## Ti3Al7 (P-1), neutral Al-on-Ti antisite (next to 10 Al and 2 Ti), 30-atom cell
GGA-PBEsol results
density of states within about 0.4 eV of the Fermi level: 0.476 states/eV per atom